Computed values

At the B2GP-PLYP-D3(BJ)//ωB97X-D3(BJ) level, the gas-phase dissociative ionization e⁻ + ZnMe(dmp) → Zn(dmp) + CH3⁺ + 2 e⁻ (dmp: 3-dimethylaminopropyl) (remark: not checked against measurements) shows a thermochemical threshold energy at 0 K of 12.89 eV.
According to ωB97M-V//ωB97X-D3(BJ), the gas-phase EI fragmentation pathway SnBrI3 + e⁻ → SnBrI2 + I⁺ + 2e⁻ (remark: not checked against measurements) has a thermochemical threshold energy at 0 K of 12.55 eV.
At the ωB97M-V//ωB97X-D3(BJ) level, the gas-phase dissociative electron attachment e⁻ + SnF3Br → SnF3⁻ + Br (remark: not checked against measurements) shows a thermochemical threshold energy at 0 K of -1.17 eV.
According to r2SCAN-D4//ωB97X-D3(BJ), the CF3CFI⁺ + F + 2e⁻ channel in electron ionization of gaseous C2F5I (parent molecule: pentafluoroiodoethane) has a thermochemical threshold energy at 0 K of 13.34 eV.
According to r2SCAN-D4//ωB97X-D3(BJ), the gas-phase EI fragmentation pathway MoCl2(CO) + e⁻ → MoCl(CO) + Cl⁺ + 2e⁻ (remark: not checked against measurements; a ground state's spin is unsure) has a thermochemical threshold energy at 0 K of 16.62 eV.
According to r2SCAN-D4//ωB97X-D3(BJ), the gas-phase dissociative ionization e⁻ + AlEt3 → AlEt2 + C2H5⁺ + 2 e⁻ (remark: not checked against measurements) has a thermochemical threshold energy at 0 K of 11.25 eV.
At the B2GP-PLYP-D3(BJ)//ωB97X-D3(BJ) level, the dissociative attachment process e + SeOBr2 → O⁻ + SeBr2 in the gas phase (remark: not checked against measurements) shows a thermochemical threshold energy at 0 K of 2.16 eV.
According to CCSD(T)//ωB97X-D3(BJ), the gas-phase dissociative ionization e⁻ + Ru(allyl)(CO) → Ru(CO) + allyl⁺ + 2 e⁻ (remark: not checked against measurements; some of this molecule's thresholds have a large triples correction) has a thermochemical threshold energy at 0 K of 11.10 eV.
At the r2SCAN-D4//ωB97X-D3(BJ) level, the gas-phase ion-pair formation e⁻ + SiH2(iBu) → SiH2⁻ + iBu⁺ (rearranged) + e⁻ (remark: not checked against measurements) shows a thermochemical threshold energy at 0 K of 7.87 eV.
According to PBE0-D3(BJ)//ωB97X-D3(BJ), the gas-phase dissociative electron attachment e⁻ + YCl3(C2H4) → YCl2(C2H4) + Cl⁻ (remark: not checked against measurements) has a thermochemical threshold energy at 0 K of 1.11 eV.
At the B2GP-PLYP-D3(BJ)//ωB97X-D3(BJ) level, the gas-phase dissociative ionization e⁻ + AlMe2(NHMe) → AlMe2 + NHMe⁺ (rearranged) + 2 e⁻ (remark: not checked against measurements) shows a thermochemical threshold energy at 0 K of 10.29 eV.
According to r2SCAN-D4//ωB97X-D3(BJ), the gas-phase dissociative ionization e⁻ + nPrCHO → CH3CH2CH2CO + H⁺ + 2 e⁻ (parent molecule: butanal) has a thermochemical threshold energy at 0 K of 17.21 eV.